Computed values

crystal	symmetry	experiment	theory	result
Ta<sub>6</sub>O	C2/m	-	r²SCAN	volumetric mass density 16.06 g/cm³; energy above the lowest-energy combination of other phases 9 meV/atom; cohesion energy 7.85 eV/atom; density of states at the Fermi energy 0.52 per eV per atom
Al	Fm-3m	density 2.7 g/cm³ (cast), cohesive energy 330 kJ/mol	r²SCAN	volumetric mass density 2.82 g/cm³; energy above the lowest-energy combination of other phases 1 meV/atom; cohesion energy 3.59 eV/atom; density of states at the Fermi energy 0.37 per eV per atom
KB6	Pm-3m	density 2.28 g/cm³ (cubic)	r²SCAN	volumetric mass density 2.31 g/cm³; energy above the lowest-energy combination of other phases -9 meV/atom; density of states at the Fermi energy 0.17 per eV per atom
PbSi<sub>3</sub>	P-4m2	-	r2SCAN+rVV10	volumetric mass density 5.01 g/cm³; energy above the lowest-energy combination of other phases 295 meV/atom; cohesion energy 4.09 eV/atom; density of states at the Fermi energy 0.04 per eV per atom